DFT results

amorphous InGaZnO4, O atom (neighbours Ga at 1.82 Å (which has 4 O), Zn at 1.89 Å (3 O), In at 2.17 Å (6 O)), defect-free, quenched sample 3, 1 eV broadening, energy scale calibrated to ZnO's measured peak / r2SCAN with half a core hole (remark: such values missed their lab check; a learned potential made the glass) / O K-edge absorption threshold (taken at a cross-section of 0.25 Mb): 532.30 eV / centroid energy of the O K-edge absorption spectrum between 528 and 548 eV: 538.90 eV / O K-edge XAS peak position (1st of 3 peaks): 534.8 eV / O K-edge XAS peak position (peak 2 of 3): 538.0 eV / O K-edge XANES peak position (peak 3 of 3): 544.4 eV